Calculated properties

Calculations on CdZn2O3 in Cm with HSE06@PBE yield a computed energy band gap of 1.77 eV. With PBEsol, we obtain for ZnSiN2 in R3m, rhombohedral (remark: doubtful) a static dielectric constant of 10.8. Calculations on WMoS4 in P-6m2, hexagonal (-2% (0001) biaxial strain) with LDA yield a V/N of 16.3 Å³ per atom. With PBE, we obtain for YSc2InN4 in P4mm, tetragonal a Debye temperature Θ_D from the average sound velocity of 622.8 K. Calculations on MgPbSSe in R3m, rhombohedral with PBEsol yield an a-axis lattice constant of 3.982 Å, a unit-cell edge length c of 19.98 Å, a ρ of 6.220 g/cc and an average nearest-neighbor distance of 2.759 Å. With PBEsol, we obtain for Ga2AlBN4 in P3m1 a m_h* (harmonic average over directions) of 0.610 m₀. Calculations on AgWO3 in Pm-3m, cubic with PET-OMat-S (machine-learned potential) yield a softest optical mode frequency at q = 0 (negative if unstable) of 76.72 cm^-1. With LDA, we obtain for PbSnSTe in R3m a formation enthalpy of -0.42 eV atom⁻¹.